DFT results

PBEsol gives tetragonal Ru2LaP2 (I4/mmm, tetragonal) an electron-phonon-coupling-weighted log-average phonon energy of 12.6 meV, an intrinsic London penetration depth of 57 nm, a superconducting coherence length in the clean limit of 150 nm, a relative width of the superconducting gap distribution on the Fermi surface of 119 % and a product λ⟨ω²⟩ of EPC constant and mean square phonon frequency of 280 meV².